Calculated properties

HSE06 hybrid DFT run on a Ga dangling bond (backed by three N) with Si in place of the Ga near the interface of SiO2 on the polar faces of Al0.25Ga0.75N, 0.6 Å into the Al0.25Ga0.75N from interface 1, the metal face, (0001), of Al0.25Ga0.75N against SiO2 (remark: one site in one model; this method missed its lab check) finished: Fermi-contact term A_iso for Si-29, atom of highest spin density, q = +1 = -851.5 MHz
HSE06 hybrid DFT run on silicon dangling bond with three oxygen back bonds near the interface between SiO2 and Si(001) (model 4), 3.3 Å from interface 1 on the amorphous SiO2 side (remark: one site in one model; this method missed its lab check) finished: Fermi-contact term A_iso for Si-29, atom of highest spin density, q = 0 = -1127.9 MHz
HSE06 hybrid DFT run on C vacancy near the interface of SiO2 on 4H-SiC(11-20), 0.8 Å into the 4H-SiC from interface 2, at a site bonded to 1 O + 3 Si (remark: one site in one model; a charge may be bound only by the small cell; this method missed its lab check) finished: Fermi-contact term A_iso for Si-29, atom of highest spin density, q = -3 = -123.1 MHz
HSE06 hybrid DFT run on vacant O site near the interface of orthorhombic-phase Hf0.5Zr0.5O2(100) on amorphous SiO2, at a depth of 4.6 Å in amorphous SiO2 from interface 2, 2-fold coordinated by Si (remark: one site in one model; this method missed its lab check) finished: Fermi-contact term A_iso for Si-29, atom of highest spin density, q = +1 = -1189.1 MHz